A H interstitial (Hᵢ) in potassium scandium fluoride (KSc₂F₇) (Cmmm) was studied in HSE06 hybrid DFT, where its (-/+) CTL above the VBM equals 6.08 eV and its (-/+) CTL below the CBM equals 2.26 eV.